Simulation summary

Q: What does r2SCAN meta-GGA give for Mn3Fe3PtCo (P4mm)?
A: The atomic volume is 13.4 Å³ per atom.

Q: What does DFT (PBEsol) give for Ta5W (P4/mmm)?
A: The atomic volume is 17.3 Å³ per atom.

Q: What does SevenNet-0 (machine-learned potential) give for CuAlTe2 (Fdd2)?
A: The atomic volume is 28.0 Å³ per atom.

Task: estimate the r2SCAN meta-GGA result for ZrTiTe3 (P21/m).
Answer: atomic volume 27.3 Å³ per atom

Task: estimate the DFT (PBEsol) result for InGaAs2 (Pmc21).
Answer: atomic volume 25.3 Å³ per atom

Task: estimate the r2SCAN meta-GGA result for TiNb2 (Cmcm).
Answer: atomic volume 17.6 Å³ per atom

Task: estimate the PET-OMat-S (machine-learned potential) result for Ni2MnGa (I4/mmm).
Answer: atomic volume 12.1 Å³ per atom

Task: estimate the r2SCAN meta-GGA result for Ti2PBi (P63/mmc).
Answer: atomic volume 18.8 Å³ per atom

Q: What does r2SCAN meta-GGA give for Na2MoCl2F4 (C2/m)?
A: The atomic volume is 18.5 Å³ per atom.

Task: estimate the DFT (PBEsol) result for BaCa2Ag3O6 (C2/m).
Answer: atomic volume 14.3 Å³ per atom

Q: What does r2SCAN meta-GGA give for Hf4CN3 (P4/mmm)?
A: The atomic volume is 11.8 Å³ per atom.

Task: estimate the r2SCAN meta-GGA result for Y3Ru2Au (P4/mmm).
Answer: atomic volume 20.7 Å³ per atom